First-principles data

Compound	Space group	Case	Functional	Remark	Equilibrium activation energy of diffusion by Ti vacancies, from its most stable site (Ru-rich) [eV]	Equilibrium activation energy of diffusion by Ti vacancies, from its most stable site (Ti-rich) [eV]
RuTi	Pm-3m	dissolved Sb, rich limits set by the pure elements or spontaneous vacancies, ignoring other compounds	optB86b-vdW on r2SCAN geometries	the same calculation in r2SCAN missed its lab check	4.36	6.46